Computed values

wurtzite AlN (space group P63mc), Os on Al's site, charge -2, spin 3/2, about C3v symmetry, nucleus: N with 4 Al at 1.87 to 1.91 Å, 3.51 Å from the atom with the most spin, mean of 6 alike; DD-PBE0 on HSE06 geometries; isotropic ¹⁴N hyperfine coupling a 1.55 MHz; axial ¹⁴N hyperfine coupling b (A∥ = a + 2b) 0.29 MHz; quadrupole coupling eQVzz/h of ¹⁴N -0.09 MHz; net spin on the atom (in its Voronoi cell) 0.021 electrons
one boron atom introduced into the amorphous Ti₃₅Al₁₅N₅₀ structure, in one cell, at the highest saddle of the easiest endless path, with nearby atoms N 1.43, N 1.44, Ti 2.23, Ti 2.33, Ti 2.53 Å away, without zero-point energy; PBEsol on rescaled r²SCAN geometries (remark: not checked against measurements; a cell of the glass isn't fully settled; the settled glass's own saddles weren't calculated, which makes the barrier unsure; for H in metallic glasses such barriers are mostly above the measured ones; a learned potential made the glass); activation energy of permeation (per atom, from α-rhombohedral B) 1.76 eV